Q: What does r2SCAN+U give for CuCoP2O7 in P1, triclinic?
A: The electron density of states mass is 13 m_e, the effective density of conduction states at 300 K is 1.1e+21 per cm³, the distance to the next conduction band of its spin is 2.34 eV, the hole mass is 7.3 m_e, the hole density of states mass is 9.5 m_e and the effective density of valence states at 300 K is 7.3e+20 per cm³.

Q: What does r2SCAN+rVV10 give for niobium(IV) bromide in C2/m, monoclinic?
A: The electron density of states mass is 2.2 m_e, the effective density of conduction states at 300 K is 8.2e+19 per cm³, the distance to the next conduction band is 0.38 eV, the hole mass is 16 m_e, the hole density of states mass is 19 m_e and the effective density of valence states at 300 K is 2.2e+21 per cm³.

Q: What does r2SCAN give for K6RhF12 in P-1, triclinic?
A: The electron density of states mass is 19 m_e, the effective density of conduction states at 300 K is 2e+21 per cm³, the distance to the next conduction band of its spin is 0.21 eV, the distance to the conduction bottom of the other spin is 2.26 eV, the hole density of states mass is 26 m_e and the effective density of valence states at 300 K is 3.4e+21 per cm³.

Task: estimate the r2SCAN+U result for Cs3Fe2F9 in P6_3/mmc, hexagonal.
Answer: electron density of states mass 23 m_e, effective density of conduction states at 300 K 2.7e+21 per cm³, distance to the next conduction band of its spin 0.02 eV, hole density of states mass 33 m_e, effective density of valence states at 300 K 4.7e+21 per cm³ and distance to the next valence band of its spin 0.00 eV

Task: estimate the r2SCAN+rVV10 result for Rb2PtAs2 in Cmcm, orthorhombic.
Answer: electron density of states mass 3.1 m_e, effective density of conduction states at 300 K 1.4e+20 per cm³, distance to the next conduction band 0.00 eV, hole mass 0.67 m_e, hole density of states mass 5.8 m_e and effective density of valence states at 300 K 3.5e+20 per cm³

Task: estimate the r2SCAN result for BaBON in P21/c.
Answer: electron density of states mass 0.87 m_e, effective density of conduction states at 300 K 2e+19 per cm³, distance to the next conduction band 0.08 eV, hole mass 3.1 m_e, hole density of states mass 3.6 m_e and effective density of valence states at 300 K 1.7e+20 per cm³

Q: What does r2SCAN+rVV10 give for ZnGa2Te4 in I-42m?
A: The electron density of states mass is 0.44 m_e, the effective density of conduction states at 300 K is 7.3e+18 per cm³, the distance to the next conduction band is 0.95 eV, the hole mass is 0.41 m_e, the hole density of states mass is 1.2 m_e and the effective density of valence states at 300 K is 3.1e+19 per cm³.

Task: estimate the r2SCAN result for Tl2SrCr2O8 in R-3m, rhombohedral.
Answer: electron density of states mass 12 m_e, effective density of conduction states at 300 K 1e+21 per cm³, distance to the next conduction band 0.00 eV, hole mass 1.7 m_e, hole density of states mass 3.3 m_e and effective density of valence states at 300 K 1.5e+20 per cm³

Task: estimate the r2SCAN result for RaSnTeO6 in P312, trigonal.
Answer: electron density of states mass 0.42 m_e, effective density of conduction states at 300 K 6.8e+18 per cm³, distance to the next conduction band 2.95 eV, hole mass 4.1 m_e, hole density of states mass 12 m_e and effective density of valence states at 300 K 1.1e+21 per cm³

Q: What does r2SCAN give for RaZnO2 in P3_121, trigonal?
A: The electron density of states mass is 0.31 m_e, the effective density of conduction states at 300 K is 4.3e+18 per cm³, the distance to the next conduction band is 1.87 eV, the hole mass is 3.3 m_e, the hole density of states mass is 4.0 m_e and the effective density of valence states at 300 K is 2e+20 per cm³.

Task: estimate the r2SCAN result for half-Heusler ScPdBi.
Answer: electron density of states mass 2.7 m_e, effective density of conduction states at 300 K 1.1e+20 per cm³, distance to the next conduction band 0.94 eV, hole mass 0.32 m_e, hole density of states mass 0.99 m_e and effective density of valence states at 300 K 2.5e+19 per cm³

Task: estimate the r2SCAN result for FrCm(SO4)2 in P-3, trigonal.
Answer: electron density of states mass 27 m_e, effective density of conduction states at 300 K 3.4e+21 per cm³, distance to the next conduction band of its spin 0.15 eV, hole mass 11 m_e, hole density of states mass 8.9 m_e and effective density of valence states at 300 K 6.7e+20 per cm³

Task: estimate the r2SCAN+rVV10 result for C6H9BBr3P in P2_1/c, monoclinic.
Answer: electron density of states mass 5.5 m_e, effective density of conduction states at 300 K 3.2e+20 per cm³, distance to the next conduction band 0.00 eV, hole mass 7.2 m_e, hole density of states mass 8.7 m_e and effective density of valence states at 300 K 6.5e+20 per cm³

Task: estimate the r2SCAN result for BaCu(PO4)F in P2_12_12_1, orthorhombic.
Answer: electron density of states mass 15 m_e, effective density of conduction states at 300 K 1.4e+21 per cm³, distance to the next conduction band of its spin 0.00 eV, distance to the conduction bottom of the other spin 3.46 eV, hole mass 2.9 m_e and hole density of states mass 7.4 m_e

Task: estimate the r2SCAN result for gallium orthoborate in Pnma, orthorhombic.
Answer: electron density of states mass 0.53 m_e, effective density of conduction states at 300 K 9.6e+18 per cm³, distance to the next conduction band 1.61 eV, hole mass 5.6 m_e, hole density of states mass 11 m_e and effective density of valence states at 300 K 9.2e+20 per cm³

Q: What does r2SCAN give for K2BiPaO6 in Fm-3m?
A: The electron density of states mass is 1.3 m_e, the effective density of conduction states at 300 K is 3.7e+19 per cm³, the distance to the next conduction band is 1.54 eV, the hole mass is 2.8 m_e, the hole density of states mass is 16 m_e and the effective density of valence states at 300 K is 1.6e+21 per cm³.

Task: estimate the r2SCAN+rVV10 result for BaLa2Ge2S8 in Cc, monoclinic.
Answer: electron density of states mass 2.6 m_e, effective density of conduction states at 300 K 1.1e+20 per cm³, distance to the next conduction band 0.00 eV, hole mass 4.6 m_e, hole density of states mass 9.9 m_e and effective density of valence states at 300 K 7.8e+20 per cm³

Q: What does r2SCAN+rVV10 give for Rb3LiCe2S6 in C2/m, monoclinic?
A: The electron density of states mass is 25 m_e, the effective density of conduction states at 300 K is 3.2e+21 per cm³, the distance to the next conduction band is 0.00 eV, the hole mass is 3.3 m_e, the hole density of states mass is 10 m_e and the effective density of valence states at 300 K is 8.5e+20 per cm³.

Q: What does r2SCAN+U give for MgMn2WO6 in P2_1/c, monoclinic?
A: The electron density of states mass is 2.5 m_e, the effective density of conduction states at 300 K is 9.9e+19 per cm³, the distance to the next conduction band of its spin is 0.12 eV, the hole mass is 5.3 m_e, the hole density of states mass is 8.1 m_e and the effective density of valence states at 300 K is 5.8e+20 per cm³.

Task: estimate the r2SCAN result for Ba2CuAmO6 in I4/mmm, tetragonal.
Answer: electron density of states mass 7.6 m_e, effective density of conduction states at 300 K 5.3e+20 per cm³, distance to the next conduction band of its spin 0.55 eV, hole mass 11 m_e, hole density of states mass 13 m_e and effective density of valence states at 300 K 1.2e+21 per cm³

Q: What does r2SCAN give for Gd(TeO3)F in P21/m?
A: The electron density of states mass is 1.4 m_e, the effective density of conduction states at 300 K is 4.2e+19 per cm³, the distance to the next conduction band of its spin is 0.94 eV, the distance to the conduction bottom of the other spin is 0.02 eV, the hole mass is 2.0 m_e and the hole density of states mass is 4.0 m_e.

Q: What does r2SCAN+U give for CaCr2(PO4)2 in P-1, triclinic?
A: The electron density of states mass is 9.9 m_e, the effective density of conduction states at 300 K is 7.9e+20 per cm³, the distance to the next conduction band of its spin is 0.01 eV, the hole density of states mass is 12 m_e, the effective density of valence states at 300 K is 1.1e+21 per cm³ and the distance to the next valence band of its spin is 0.02 eV.

Q: What does r2SCAN+rVV10 give for BaHgBr4 in I4_1/a, tetragonal?
A: The electron density of states mass is 0.44 m_e, the effective density of conduction states at 300 K is 7.4e+18 per cm³, the distance to the next conduction band is 0.90 eV, the hole mass is 3.0 m_e, the hole density of states mass is 6.8 m_e and the effective density of valence states at 300 K is 4.4e+20 per cm³.

Task: estimate the r2SCAN+rVV10 result for LiAgI2 in P3m1, trigonal.
Answer: electron density of states mass 0.26 m_e, effective density of conduction states at 300 K 3.4e+18 per cm³, distance to the next conduction band 1.89 eV, hole mass 1.2 m_e, hole density of states mass 2.4 m_e and effective density of valence states at 300 K 9.1e+19 per cm³

Q: What does r2SCAN+rVV10 give for C12H12CoN10O10S2 in P-1?
A: The electron density of states mass is 6.5 m_e, the effective density of conduction states at 300 K is 4.1e+20 per cm³, the distance to the next conduction band of its spin is 0.78 eV, the distance to the conduction bottom of the other spin is 1.03 eV, the hole density of states mass is 10 m_e and the effective density of valence states at 300 K is 8.1e+20 per cm³.

Q: What does r2SCAN+rVV10 give for C8H8OS2 in P2_1, monoclinic?
A: The electron density of states mass is 6.1 m_e, the effective density of conduction states at 300 K is 3.8e+20 per cm³, the distance to the next conduction band is 0.10 eV, the hole mass is 2.4 m_e, the hole density of states mass is 5.0 m_e and the effective density of valence states at 300 K is 2.8e+20 per cm³.

Q: What does r2SCAN+rVV10 give for BaSc2Se4 in Pnma, orthorhombic?
A: The electron density of states mass is 0.69 m_e, the effective density of conduction states at 300 K is 1.4e+19 per cm³, the distance to the next conduction band is 0.19 eV, the hole mass is 0.64 m_e, the hole density of states mass is 0.92 m_e and the effective density of valence states at 300 K is 2.2e+19 per cm³.

Q: What does r2SCAN+rVV10 give for Tl3Pb2PaS6 in C2/m, monoclinic?
A: The electron density of states mass is 11 m_e, the effective density of conduction states at 300 K is 8.7e+20 per cm³, the distance to the next conduction band is 0.10 eV, the hole mass is 1.1 m_e, the hole density of states mass is 1.4 m_e and the effective density of valence states at 300 K is 4e+19 per cm³.

Task: estimate the r2SCAN result for Rb2MoAs2O9 in P-1, triclinic.
Answer: electron density of states mass 8.6 m_e, effective density of conduction states at 300 K 6.3e+20 per cm³, distance to the next conduction band 0.03 eV, hole mass 22 m_e, hole density of states mass 11 m_e and effective density of valence states at 300 K 9.6e+20 per cm³

Q: What does r2SCAN give for NaGeOsO5 in C2/c, monoclinic?
A: The electron density of states mass is 2.6 m_e, the effective density of conduction states at 300 K is 1e+20 per cm³, the distance to the next conduction band of its spin is 0.00 eV, the hole mass is 1.1 m_e, the hole density of states mass is 5.1 m_e and the effective density of valence states at 300 K is 2.9e+20 per cm³.

Task: estimate the r2SCAN result for Ag5BiS4 in Pmmn, orthorhombic.
Answer: electron density of states mass 0.28 m_e, effective density of conduction states at 300 K 3.7e+18 per cm³, distance to the next conduction band 0.66 eV, hole mass 0.55 m_e, hole density of states mass 1.3 m_e and effective density of valence states at 300 K 3.5e+19 per cm³

Task: estimate the r2SCAN+U result for LiFeF5 in C2/c, monoclinic.
Answer: electron density of states mass 7.8 m_e, effective density of conduction states at 300 K 5.5e+20 per cm³, distance to the next conduction band of its spin 0.00 eV, hole mass 4.4 m_e, hole density of states mass 11 m_e and effective density of valence states at 300 K 9.6e+20 per cm³